DFT-r2SCAN gives Fe2Co2Pt4Ni5 [Cm] a DOS within ~0.4 eV of E_F of 0.763 states/eV per atom, a near-E_F spin polarization of -61.63 % and a largest local magnetic moment (spin contribution) of 3.288 Bohr magnetons.

DFT-PBEsol predicts that ScSb2 [P4/nmm] has a DOS within ~0.4 eV of E_F of 0.589 states/eV per atom, an isotropic shear modulus μ (Hill approximation) of 27.93 GPa, a VRH-averaged elastic modulus E of 74.28 GPa, a C11 of 114.2 GPa, a C12 of 73.56 GPa and a C13 of 37.42 GPa.

DFT-r2SCAN predicts that Nb10Pb7 [P-31m] has a DOS within ~0.4 eV of E_F of 0.596 states/eV per atom.

DFT-r2SCAN gives VMo3S7Se [P3m1] a DOS within ~0.4 eV of E_F of 0.102 states/eV per atom, a near-E_F spin polarization of -46.42 % and a largest local magnetic moment (spin contribution) of 0.950 Bohr magnetons.